First-principles data

Within r2SCAN+rVV10, AsP5 (space group Cm) is found to have a specific heat at constant volume at 298 K of 0.554 kJ/(kg K).